Simulation summary

* thermal ALD of CoSi<sub>2</sub> on Si-terminated CoSi<sub>2</sub>(111) using Co(acac)3 followed by SiH<sub>4</sub>, doses: 10 Pa for 2 s then 100 Pa for 10 s, with 5 s purges, acac: acetylacetonate: a mean-field microkinetic model on r2SCAN+rVV10//rev-vdW-DF2 (worse than guessing on published processes) (remark: this model missed its lab check; growth from the precursor alone may be false; the model has no sink for the precursor's carbon, so any that stays limits growth; no growth of CoSi2, with solid SiC favoured; that may be false, as this functional puts deposition too far uphill) net Co deposition per ALD cycle at 200 °C 0.00 atoms/nm², net Si deposition per ALD cycle at 200 °C 0.00 atoms/nm², net Co deposition per ALD cycle at 300 °C 0.00 atoms/nm², net Si deposition per ALD cycle at 300 °C 0.00 atoms/nm², net Co deposition per ALD cycle at 400 °C 0.00 atoms/nm², net Si deposition per ALD cycle at 400 °C 0.00 atoms/nm²
* thermal ALD of CoSi on Co/Si-terminated CoSi(100) using CoCl<sub>2</sub> and then Si<sub>3</sub>H<sub>8</sub>, doses: 10 Pa for 2 s then 100 Pa for 10 s, with 5 s purges: a mean-field microkinetic model on r2SCAN+rVV10//rev-vdW-DF2 (worse than guessing on published processes) (remark: this model missed its lab check; growth from the precursor alone may be false; some by-products' volatility is assumed; the slab's lower magnetic state isn't used; self-limited growth, off the film's composition; the amount may depend on the film's assumed reach) net Co deposition per ALD cycle at 400 °C 19 atoms/nm², net Si deposition per ALD cycle at 400 °C 38 atoms/nm²